First-principles data

Calculations on tungsten silicide (WSi2) in I4/mmm with r2SCAN yield a clamped-ion bulk modulus under uniform strain of 238 GPa.

Calculations on the gas-phase dissociative ionization e⁻ + GaH(OtBu) → Ga(OtBu) + H⁺ + 2 e⁻ with ωB97M-V//ωB97X-D3(BJ) (remark: not checked against measurements) yield a minimum energy thermochemically required for the reaction at 0 K of 14.45 eV.

With PBEsol on r2SCAN geometries, we obtain for vacancy-mediated migration of silver in rhenium (Re) in P6_3/mmc (on the Re sublattice, in a pair with one Re vacancy) (remark: the same calculation in r2SCAN missed its lab check on differences between solutes) an activation energy of diffusion with equilibrium vacancies of 5.10 eV and a diffusion activation energy at constant vacancy concentration of 1.61 eV.

Calculations on H_i in a-Ga-Zn-O (Ga:Zn = 2:1) (q = -1, H–Ga = 1.69 and 1.76 Å, nearest O at 2.39 Å from H) with r2SCAN (remark: a learned potential made the glass; this method's wavenumbers just missed their lab check) yield a highest-frequency H vibrational mode (harmonic) of 1619 cm-1 and a Bader charge on H of -0.49 e.

Calculations on an O atom (bonded to 2 Si at 1.60 to 1.62 Å with an angle of 116°; 2.6 Å from the defect's centre; 4.1 Å into the amorphous Si2N2O from the interface) at a Si dangling bond (backed by two N and one O) with added OH (charge 0; 3.9 Å into the amorphous Si2N2O from the interface) in a stack of Si2N2O on (001)-oriented Si with PBEsol ΔSCF on HSE06 geometries (remark: atoms' shifts narrowly missed their lab check; one small model of the interface) yield an O 1s BE shift vs. the same atom without the defect of 0.40 eV, an initial-state component of the O 1s CLS vs. the same atom in the defect-free cell of 0.41 eV and a final-state (screening) contribution to the O 1s binding energy shift relative to the same atom in the defect-free structure of -0.01 eV.

With rev-vdW-DF2, we obtain for the dissociation of adsorbed H2 into 2 H adatoms on Mo(110) with C6H6 preadsorbed at 2.3 nm⁻² (1.75 nm² surface supercell) (remark: this method missed its lab check on clean surfaces' barriers; the clean surface's cell may differ in width) a ΔETS relative to the clean surface (gas-phase reference for both) of -0.05 eV.

Calculations on an O atom (in C8H10O2Ru; bonded to C, and to Ru of the surface; one of 2 alike) of the adsorbed product of the step Ru(dmbd)(CO)3 → Ru(dmbd)(CO)2* + CO* (dmbd = 2,3-dimethylbutadiene) on (2×2)-O/Ru(0001) (0.25 ML, hcp hollow) (adsorbate coverage of 0.99 per nm²) with PBEsol ΔSCF on r2SCAN+rVV10 geometries (remark: not checked against measurements; the product may have lower forms) yield a vacuum-referenced O 1s BE shift (WF of the adsorbate-free surface added) from O bound to C in Ru(DMBD)(CO)3 vapor of -2.71 eV.

With B3LYP-D4/C-PCM, we obtain for the second intermediate in the aqueous cleavage of the Si-O bond of SiF3-OAs(OH)2 (a cluster model of arsenic-doped oxide) by H3PO4 (3 further explicit waters, etchant at 1 mol/L, associative path; at this point: adduct) a Si–O distance to the leaving group of 1.716 Å.